Simulation summary

Mo (Im3̄m), ordered substitutional alloy with Si occupying 1/16 of the Mo sites, neutral Mo₁₅Si supercell, space group Pm-3m, uniaxial tension along [100], transverse stresses relaxed; DFT (r2SCAN); length of the most stretched Mo–Mo bond at 0% tensile strain 3.130 angstrom; length of the most stretched Mo–Mo bond at 1% tensile strain 3.160 angstrom; length of the most stretched Mo–Mo bond at 2.5% tensile strain 3.206 angstrom; length of the most stretched Mo–Mo bond at 5% tensile strain 3.281 angstrom; length of the most stretched Mo–Mo bond at 7.5% tensile strain 3.358 angstrom; length of the most stretched Mo–Mo bond at 10% tensile strain 3.437 angstrom